Relaxed structures from a DFT study of interstitial Zn at the perfect screw dislocation in GaAs (F-43m)

They can include metastable forms and reference structures, such as a clean host or a free molecule. Learned potentials proposed many of the starting structures, and made any amorphous part.

The defect in the dipole's cell (As288Ga288Zn, charge +1), relaxed in r2SCAN:
577
Lattice="21.2493 -19.6576 2.0034 20.655 19.6576 -2.0062 0 0 16.0337" pbc="T T T"
Ga 30.112 10.229 -0.991
As 27.784 9.45 -0.777
Ga 13.838 6.89 -0.678
As 13.842 9.345 -0.746
As 25.47 6.18 -0.59
Ga 16.154 10.179 -0.595
Ga 23.124 10.261 -0.583
As 16.153 12.636 -0.554
Ga 25.431 13.558 -0.607
As 18.509 6.125 -0.51
Ga 20.819 6.966 -0.5
As 20.81 9.422 -0.538
As 23.115 12.718 -0.515
Ga 18.461 13.478 -0.472
Ga 18.536 3.672 -0.367
As 18.439 15.932 -0.318
Ga 20.738 16.787 -0.295
Ga 40.721 0.403 0.022
As 20.659 19.237 -0.03
Ga 33.902 0.348 0.091
Ga 5.789 0.483 0.11
As 25.684 -3.673 0.402
Ga 14.118 -2.955 0.381
As 5.688 2.923 0.385
Ga 35.985 3.626 0.43
Ga 27.992 -2.848 0.491
As 33.669 2.778 0.583
Ga 8.002 3.695 0.621
As 11.85 -3.883 0.689
As 8.009 6.16 0.737
Ga 11.811 -6.299 0.766
As 30.415 -6.948 0.855
Ga 31.293 6.916 0.86
As 10.338 9.394 0.991
As 31.288 9.382 0.958
As 9.46 -6.973 1.108
Ga 29.993 -0.103 1.121
As 28.974 6.098 1.114
Ga 10.329 6.934 1.068
Ga 28.973 3.616 1.15
Ga 12.676 10.14 1.233
Ga 32.744 -6.212 1.251
As 12.725 2.784 1.329
Ga 26.618 10.278 1.26
As 26.617 12.739 1.346
As 32.727 -3.76 1.361
As 15.016 6.089 1.372
Ga 24.301 6.995 1.421
As 17.324 9.378 1.424
As 24.297 9.452 1.401
Ga 7.04 -2.768 1.521
As 26.647 2.856 1.534
Ga 15.027 3.632 1.518
As 21.988 6.157 1.509
Ga 17.33 6.921 1.472
Ga 19.636 10.217 1.469
As 19.626 12.673 1.525
Ga 14.994 13.433 1.452
Ga 21.935 13.515 1.514
As 4.74 -3.639 1.578
Ga 35.038 -2.948 1.627
Ga 22.006 3.702 1.649
As 10.709 -0.568 1.659
As 19.705 2.851 1.672
As 21.9 15.969 1.679
Ga 12.942 0.369 1.917
Ga 26.586 0.399 1.914
As 17.494 -0.454 2.019
As 24.318 -0.415 1.995
Ga 2.282 0.44 2.001
Ga 19.783 0.403 1.961
As 35.009 -0.501 2.056
As 6.958 -0.333 2.093
Ga 37.293 0.374 2.066
As 20.008 -16.804 2.291
Ga 22.311 -15.951 2.306
As 22.186 -3.698 2.295
Ga 17.563 -2.906 2.275
Ga 24.485 -2.852 2.342
As 22.287 -13.497 2.444
As 19.919 -6.988 2.445
As 15.263 -3.755 2.401
As 37.181 2.82 2.384
Ga 4.535 3.731 2.407
Ga 17.633 -12.738 2.489
Ga 24.598 -12.66 2.519
As 17.622 -10.281 2.541
Ga 19.935 -9.445 2.493
Ga 15.275 -6.211 2.537
Ga 22.228 -6.151 2.452
As 15.318 -13.572 2.583
As 24.596 -10.201 2.551
As 26.916 -6.902 2.618
As 29.266 -3.615 2.64
Ga 10.609 -2.915 2.609
Ga 12.962 -9.49 2.747
Ga 26.91 -9.36 2.687
As 9.175 3.012 2.723
Ga 32.5 3.634 2.719
As 12.964 -7.037 2.765
Ga 29.251 -6.096 2.8
As 32.475 6.098 2.814
Ga 30.114 10.233 3.01
Ga 9.074 0.607 3.067
As 11.524 6.103 3.14
As 33.942 -7.077 3.242
Ga 8.289 -6.102 3.175
As 30.132 3.013 3.209
Ga 11.523 3.637 3.232
Ga 27.799 6.955 3.174
As 27.792 9.424 3.211
Ga 13.845 6.901 3.344
As 13.841 9.356 3.283
As 8.313 -3.631 3.355
Ga 31.58 -2.937 3.395
Ga 29.895 0.621 3.418
As 25.472 6.174 3.408
Ga 16.157 10.179 3.419
Ga 23.121 10.253 3.422
Ga 25.426 13.55 3.39
Ga 25.484 3.721 3.535
As 18.502 6.113 3.498
Ga 20.813 6.957 3.507
As 20.807 9.414 3.469
As 16.155 12.634 3.466
As 23.113 12.709 3.49
Ga 18.463 13.478 3.543
As 36.235 -3.771 3.604
Ga 3.545 -2.832 3.642
As 16.214 2.81 3.583
Ga 18.524 3.656 3.644
Ga 38.532 -2.912 3.714
As 23.176 2.885 3.667
As 18.435 15.933 3.701
Ga 20.734 16.79 3.721
As 38.502 -0.461 3.998
As 3.387 -0.392 3.988
As 20.928 -0.429 3.992
As 27.759 -0.365 4.002
Ga 16.258 0.371 3.966
Ga 23.193 0.439 3.961
Ga 40.779 0.404 4.022
As 20.66 19.239 4.01
As 13.932 -0.483 4.067
Ga 5.654 0.44 4.072
Ga 33.916 0.378 4.123
As 23.482 -16.769 4.287
Ga 18.834 -15.993 4.327
As 18.725 -3.73 4.295
Ga 21.021 -2.878 4.267
Ga 18.755 -6.184 4.442
As 25.679 -3.651 4.409
Ga 14.073 -2.929 4.388
As 31.693 -0.601 4.45
As 5.711 2.909 4.395
Ga 36.004 3.637 4.449
As 18.807 -13.537 4.472
As 25.763 -13.473 4.53
Ga 21.118 -12.696 4.458
As 21.106 -10.24 4.5
Ga 23.419 -9.403 4.539
As 16.448 -7.023 4.527
As 23.406 -6.946 4.482
Ga 27.986 -2.801 4.5
Ga 14.147 -12.763 4.632
Ga 16.455 -9.478 4.561
Ga 25.719 -6.109 4.577
As 33.695 2.795 4.63
Ga 28.076 -12.655 4.703
As 14.143 -10.312 4.704
As 28.078 -10.203 4.712
As 11.741 -3.666 4.674
Ga 7.998 3.833 4.682
Ga 11.757 -6.153 4.764
As 7.989 6.255 4.76
Ga 30.405 -9.429 4.944
As 30.417 -6.973 4.865
Ga 31.287 6.943 4.88
As 10.341 9.409 5.001
As 31.289 9.403 4.964
As 9.45 -6.958 5.119
Ga 10.335 6.951 5.074
Ga 32.771 -6.315 5.222
As 28.948 6.204 5.182
Ga 26.612 10.271 5.248
As 32.814 -3.898 5.315
Ga 28.917 3.762 5.269
Ga 12.67 10.171 5.263
As 26.604 12.728 5.346
As 12.72 2.733 5.37
As 15.015 6.067 5.386
Ga 24.301 6.989 5.427
As 17.326 9.371 5.436
As 24.295 9.445 5.405
Ga 7.059 -2.809 5.495
Ga 15.027 3.604 5.54
As 21.988 6.156 5.515
Ga 17.328 6.912 5.484
Ga 19.639 10.214 5.478
As 19.633 12.672 5.535
Ga 14.987 13.439 5.467
Ga 21.943 13.519 5.521
As 4.745 -3.654 5.577
Ga 35.083 -2.963 5.621
As 26.62 2.925 5.564
Ga 9.038 0.556 5.673
As 19.707 2.851 5.679
Ga 22.009 3.703 5.656
As 21.913 15.975 5.685
Ga 26.588 0.485 5.92
As 17.489 -0.461 5.973
As 35.145 -0.514 5.993
As 6.83 -0.388 6.024
As 24.328 -0.389 6.002
Ga 19.766 0.402 5.95
Ga 37.387 0.376 6.042
Ga 12.849 0.328 6.133
Ga 2.292 0.441 6.054
As 20.015 -16.805 6.297
Ga 22.315 -15.956 6.31
As 22.189 -3.689 6.308
Ga 17.554 -2.909 6.273
As 15.257 -3.76 6.384
Ga 24.486 -2.831 6.35
As 37.203 2.813 6.388
Ga 4.534 3.732 6.389
As 22.291 -13.502 6.452
Ga 17.635 -12.732 6.5
Ga 24.601 -12.663 6.529
Ga 19.936 -9.439 6.505
As 19.921 -6.983 6.458
Ga 15.274 -6.214 6.533
Ga 22.23 -6.144 6.463
As 15.321 -13.565 6.603
As 17.623 -10.276 6.554
As 24.59 -10.209 6.559
As 26.898 -6.933 6.618
As 29.227 -3.671 6.614
Ga 12.961 -9.48 6.723
Ga 26.908 -9.39 6.689
As 12.958 -7.026 6.714
As 9.17 2.869 6.656
Ga 32.442 3.643 6.743
Ga 29.221 -6.127 6.798
Ga 10.608 -3.016 6.821
As 32.464 6.108 6.825
As 31.672 -0.621 6.973
Ga 30.11 10.241 7.023
As 10.695 -0.591 7.081
As 11.508 6.101 7.143
Ga 8.269 -6.111 7.191
Ga 31.568 -3.049 7.206
As 30.105 2.911 7.2
Ga 11.478 3.639 7.208
Ga 27.76 7.05 7.2
As 27.774 9.488 7.229
As 33.922 -7.037 7.286
Ga 13.839 6.889 7.347
As 13.844 9.343 7.285
As 8.271 -3.654 7.393
As 25.461 6.194 7.429
Ga 16.157 10.178 7.427
Ga 23.129 10.26 7.429
Ga 25.434 13.557 7.399
As 18.514 6.123 7.509
Ga 20.824 6.964 7.517
As 20.815 9.42 7.48
As 16.154 12.635 7.474
As 23.119 12.717 7.5
Ga 18.463 13.476 7.55
As 36.223 -3.767 7.631
Ga 3.561 -2.823 7.644
As 16.243 2.815 7.602
Ga 25.471 3.742 7.578
Ga 38.52 -2.91 7.732
As 23.168 2.893 7.685
Ga 18.541 3.671 7.655
As 18.437 15.93 7.708
Ga 20.736 16.786 7.726
As 27.714 -0.407 7.926
Ga 33.819 0.318 7.921
As 38.468 -0.462 8.035
As 3.489 -0.38 8.011
As 20.903 -0.418 8.006
Ga 16.427 0.38 7.978
Ga 23.184 0.445 7.972
Ga 40.744 0.403 8.048
As 20.655 19.235 8.003
As 14.186 -0.502 8.058
Ga 5.791 0.485 8.13
Ga 29.899 0.611 8.104
As 23.48 -16.765 8.3
Ga 18.846 -15.988 8.337
As 18.716 -3.72 8.303
Ga 21.015 -2.868 8.276
As 25.676 -3.662 8.408
Ga 14.12 -2.952 8.4
As 5.689 2.925 8.403
Ga 35.981 3.612 8.439
As 18.813 -13.536 8.478
As 25.767 -13.47 8.542
Ga 21.122 -12.696 8.463
As 21.108 -10.241 8.507
Ga 23.42 -9.404 8.548
As 16.438 -7.012 8.537
As 23.405 -6.949 8.489
Ga 18.749 -6.176 8.452
Ga 27.983 -2.819 8.485
Ga 14.135 -12.743 8.642
Ga 16.448 -9.47 8.571
Ga 25.718 -6.116 8.58
As 33.669 2.742 8.596
Ga 8.004 3.698 8.639
Ga 28.074 -12.632 8.747
As 14.127 -10.281 8.711
As 28.078 -10.183 8.738
As 11.852 -3.878 8.706
Ga 11.812 -6.293 8.783
As 8.011 6.164 8.754
As 30.407 -6.954 8.868
Ga 31.293 6.97 8.889
Ga 30.411 -9.416 8.957
As 10.338 9.402 9.008
As 31.296 9.425 8.977
As 9.461 -6.963 9.122
Ga 10.331 6.941 9.085
Ga 32.72 -6.167 9.233
Ga 28.955 3.864 9.202
As 28.94 6.282 9.166
Ga 12.666 10.18 9.243
As 32.705 -3.694 9.327
As 12.726 2.786 9.348
Ga 26.611 10.303 9.277
As 15.019 6.09 9.393
Ga 24.299 7.008 9.443
As 17.327 9.379 9.445
As 24.297 9.463 9.42
As 26.616 12.757 9.362
Ga 7.042 -2.767 9.536
Ga 15.029 3.632 9.538
As 21.99 6.161 9.531
Ga 17.333 6.923 9.491
Ga 19.64 10.218 9.487
As 19.628 12.673 9.545
Ga 14.978 13.459 9.465
Ga 21.938 13.514 9.531
As 4.742 -3.64 9.591
Ga 35.033 -2.928 9.621
As 26.674 2.92 9.556
As 10.711 -0.566 9.674
As 19.711 2.854 9.698
Ga 22.011 3.706 9.676
As 21.9 15.967 9.698
Ga 12.943 0.371 9.935
Ga 26.616 0.454 9.914
As 34.925 -0.486 9.961
As 24.347 -0.386 10.006
Ga 2.279 0.439 10.027
Ga 19.791 0.408 10.007
Ga 37.236 0.37 10.034
As 17.501 -0.45 10.051
As 6.959 -0.332 10.111
As 20.016 -16.804 10.309
Ga 22.316 -15.95 10.324
As 22.196 -3.686 10.311
Ga 17.569 -2.902 10.298
As 15.269 -3.747 10.421
Ga 24.496 -2.828 10.354
As 37.178 2.816 10.391
Ga 4.535 3.733 10.425
As 22.288 -13.496 10.462
Ga 17.63 -12.741 10.503
Ga 24.598 -12.66 10.537
Ga 19.936 -9.441 10.51
As 19.924 -6.984 10.462
Ga 22.233 -6.14 10.469
As 15.314 -13.58 10.596
As 17.623 -10.281 10.557
As 24.594 -10.201 10.568
As 26.907 -6.905 10.628
Ga 15.281 -6.201 10.555
As 29.241 -3.631 10.615
Ga 10.612 -2.91 10.626
Ga 30.067 0.676 10.569
Ga 26.907 -9.36 10.703
As 9.176 3.015 10.74
Ga 32.485 3.663 10.711
Ga 12.972 -9.469 10.765
As 12.971 -7.02 10.783
Ga 29.235 -6.098 10.807
As 32.489 6.124 10.82
Ga 30.119 10.258 11.034
Ga 9.075 0.609 11.084
As 30.135 3.046 11.137
As 33.917 -7.024 11.244
Ga 8.292 -6.094 11.192
Ga 11.523 3.642 11.249
As 11.523 6.109 11.156
Ga 27.774 7.05 11.218
As 27.782 9.494 11.246
Ga 31.521 -2.867 11.323
As 13.836 9.376 11.289
As 8.315 -3.625 11.372
As 25.472 6.199 11.434
Ga 13.842 6.916 11.355
Ga 16.153 10.192 11.432
Ga 23.123 10.256 11.444
Ga 25.428 13.55 11.414
Ga 25.497 3.743 11.547
As 18.504 6.115 11.517
Ga 20.814 6.961 11.526
As 20.809 9.416 11.489
As 16.145 12.649 11.477
As 23.114 12.711 11.509
As 36.206 -3.743 11.621
As 16.216 2.812 11.601
Ga 18.456 13.486 11.557
Ga 38.509 -2.902 11.728
Ga 3.546 -2.836 11.659
As 23.195 2.895 11.693
Ga 18.525 3.66 11.664
As 18.422 15.942 11.714
Ga 20.724 16.791 11.736
As 27.998 -0.291 11.858
As 31.571 -0.492 11.999
As 38.431 -0.452 12.002
As 3.388 -0.395 12.008
As 20.983 -0.414 12.028
Ga 16.257 0.374 11.99
Ga 23.269 0.448 12.005
Ga 40.729 0.402 12.037
As 20.637 19.241 12.017
As 13.932 -0.479 12.087
Ga 5.654 0.441 12.09
Ga 33.831 0.357 12.065
As 23.482 -16.769 12.307
Ga 18.831 -15.995 12.339
As 18.742 -3.719 12.314
Ga 21.042 -2.865 12.289
As 25.706 -3.624 12.415
Ga 14.077 -2.923 12.406
As 5.711 2.909 12.412
As 18.807 -13.538 12.486
As 25.765 -13.47 12.547
Ga 21.118 -12.693 12.474
As 21.11 -10.235 12.516
As 16.458 -7.013 12.544
As 23.418 -6.932 12.497
Ga 18.766 -6.174 12.461
Ga 28.005 -2.731 12.457
Ga 36.001 3.637 12.454
Ga 14.157 -12.749 12.643
Ga 16.464 -9.468 12.577
Ga 23.424 -9.394 12.556
Ga 25.735 -6.089 12.591
As 33.698 2.791 12.601
Ga 28.078 -12.649 12.72
As 14.154 -10.298 12.719
As 28.081 -10.195 12.728
As 11.744 -3.657 12.692
Ga 7.998 3.836 12.699
Ga 11.762 -6.141 12.783
As 7.989 6.258 12.777
As 30.414 -6.954 12.875
Ga 31.309 6.959 12.889
Ga 30.407 -9.413 12.96
As 10.34 9.419 13.016
As 31.3 9.416 12.98
As 9.454 -6.939 13.14
Ga 10.334 6.96 13.09
Ga 32.754 -6.233 13.226
Ga 28.978 3.813 13.213
As 28.966 6.242 13.17
As 32.767 -3.798 13.29
Ga 12.666 10.193 13.266
Ga 26.609 10.282 13.294
As 12.718 2.735 13.385
As 15.012 6.072 13.395
As 17.323 9.377 13.447
As 24.295 9.45 13.43
As 26.603 12.736 13.379
Ga 7.061 -2.809 13.512
As 21.988 6.16 13.536
Ga 17.325 6.917 13.497
Ga 24.3 6.994 13.451
Ga 19.637 10.219 13.493
As 19.63 12.676 13.547
Ga 14.977 13.456 13.479
Ga 21.941 13.521 13.538
As 4.747 -3.655 13.596
Ga 35.047 -2.919 13.641
As 26.681 2.965 13.565
Ga 15.024 3.608 13.553
Ga 9.038 0.557 13.689
As 19.71 2.854 13.697
Ga 22.013 3.706 13.671
As 21.911 15.977 13.698
Ga 26.826 0.525 13.841
As 17.5 -0.457 13.988
As 35.021 -0.473 14.022
As 6.831 -0.388 14.04
As 24.508 -0.359 14.026
Ga 19.782 0.404 13.966
Zn 30.713 0.558 14.034
Ga 2.277 0.439 14.066
Ga 37.298 0.37 14.058
Ga 12.843 0.329 14.15
As 20.004 -16.806 14.314
Ga 22.307 -15.959 14.327
As 22.222 -3.669 14.326
Ga 17.561 -2.905 14.289
As 15.263 -3.755 14.4
Ga 24.53 -2.812 14.367
As 37.185 2.815 14.405
Ga 4.531 3.73 14.406
As 22.289 -13.502 14.468
Ga 17.637 -12.729 14.514
Ga 24.6 -12.661 14.545
Ga 19.942 -9.432 14.522
As 19.935 -6.973 14.475
Ga 15.281 -6.208 14.549
Ga 22.247 -6.13 14.48
As 15.325 -13.562 14.612
As 17.63 -10.271 14.57
As 24.593 -10.205 14.575
As 26.908 -6.923 14.634
As 29.235 -3.64 14.625
Ga 12.971 -9.47 14.738
Ga 26.912 -9.383 14.704
As 12.964 -7.018 14.73
As 9.169 2.87 14.672
Ga 32.469 3.634 14.697
Ga 29.229 -6.102 14.81
Ga 10.608 -3.015 14.839
As 32.482 6.099 14.829
As 30.175 2.765 15.016
As 10.691 -0.59 15.1
Ga 8.269 -6.108 15.215
Ga 11.477 3.64 15.223
As 11.507 6.103 15.157
Ga 27.785 6.998 15.225
As 33.91 -7.01 15.286
Ga 31.578 -3.068 15.267
As 8.27 -3.651 15.413
As 36.207 -3.747 15.64
As 16.239 2.816 15.614
Ga 25.483 3.725 15.577
Ga 38.508 -2.9 15.747
Ga 3.56 -2.824 15.661
As 31.77 -0.716 15.744
As 23.177 2.89 15.695
As 38.436 -0.452 16.042
As 3.486 -0.38 16.019
As 20.942 -0.415 16.005
As 27.846 -0.415 16.043
Ga 16.421 0.38 15.985
Ga 23.241 0.441 15.959
As 14.182 -0.504 16.07
As 23.474 -16.767 16.316
As 18.724 -3.716 16.317
Ga 21.026 -2.866 16.288
Ga 18.832 -15.992 16.353
As 18.809 -13.537 16.495
Ga 21.119 -12.698 16.48
As 21.109 -10.242 16.524
As 23.409 -6.951 16.508
Ga 18.754 -6.173 16.467
As 25.765 -13.471 16.558
Ga 16.452 -9.468 16.587
Ga 23.421 -9.406 16.565
As 16.442 -7.01 16.553
Ga 25.724 -6.124 16.6
Ga 14.145 -12.742 16.654
As 14.131 -10.28 16.726
Ga 28.072 -12.632 16.764
As 28.077 -10.182 16.754
Ga 30.409 -9.412 16.974
